First-principles data

Compound & System & Theory & Remark & Lower bound on the imaginary frequency of the transition state [cm-1] \\
\hline
(101) surface of α-cristobalite SiO$_{2}$ with 4.9 Q³ silanols per nm² & reaction O-AlH2(NMe3)* + NH3 → O-AlH(NH2)(NMe3)* + H2 (co-reactant's ligand exchange; following O-H* + AlH3(NMe3) → O-AlH2(NMe3)* + H2; the grafted Al is bonded to one O of the surface), lateral cell size 1.63 nm² & r2SCAN+rVV10 & - & 500 \\
(110)-oriented germanium in which every top surface atom carries one H atom & etch step (*Ge)(*GeH)2GeF + HCl(g) → (*GeH)2GeClF + *GeH (HCl breaking the Ge-Ge back bond), 1.36 nm² slab model & r2SCAN+rVV10 & so low a frequency is only rough & 193 \\